First-principles data

reaction Mo(PhEt)2* → Mo(PhEt)* + PhEt* on Mo(111), PhEt: ethylbenzene; rev-vdW-DF2; transition-state Mo–C bond length for the bond being broken: 2.90 Å; transition-state imaginary-mode wavenumber with immobile slab atoms, sign dropped: 71 cm⁻¹; transition-state net Bader charge of the adsorbate: -1.13 e; ΔZPE‡ (forward): 0.00 eV
reaction MoH2Cp2* → MoH2(Cp)* + (Cp)* on Si-terminated tetragonal MoSi2(112) precovered with 3.0 (Cp) per nm², A = 1.65 nm²; rev-vdW-DF2 (remark: the saddle has no imaginary mode on a rigid slab; the search may have missed a lower arrangement of the layer; a lower path may have been missed; DFT didn't follow the whole path); transition-state Mo–C bond length for the bond being broken: 3.83 Å; transition-state net Bader charge of the adsorbate: -0.38 e; ΔZPE‡ (forward): -0.15 eV